Simulation summary

[harmonic transition-state theory on r²SCAN+rVV10//rev-vdW-DF2] the reaction Rh(acac)(cod)* → Rh(acac)* + cod* on Rh(211) precovered with 11.2 B per nm², 1.78 nm² cell, acac: acetylacetonate, cod: 1,5-cyclooctadiene (remark: the same calculation in rev-vdW-DF2 missed its lab check on clean surfaces' barriers; the barrier may be far too high, as the path may not begin at the reactant's lowest pose; DFT didn't follow the whole path; the slab's lower magnetic state isn't used; may be too fast, as any rise to the separated fragments isn't counted): log10 of the reaction probability per collision from the gas (300 °C) = 0.0